Computed values

| Formula | Case | Method | Remark | Mean length of the stretching bonds [Å] | Cartesian force constant between the bond's two atoms (along the bond) [eV/Å²] |
|---|---|---|---|---|---|
| otherwise H-covered Si(001)-2×1 | band of the Ge-H stretch of GeH bonded to Ge and two Si (one mode per cell) at the reacting site after the step NH3(g) → NH2* + H* (at the two atoms of one dimer (bare Ge and bare Ge)), 2.4 nm² cell | r2SCAN+rVV10 | the product may have lower forms | 1.538 | 15.2 |
| amorphous SiO2 with 4.1 OH per nm² | band of the symmetric C-H stretch of CH3 bonded to Si (one mode per cell) at the reacting site after the step O-H* + SiMe2(NMe2)2 → O-SiMe(NMe2)2* + CH4, 1.5 nm² cell | r2SCAN+rVV10 | one small patch, and a learned potential made the glass; the product may have lower forms | 1.093 | 30.2 |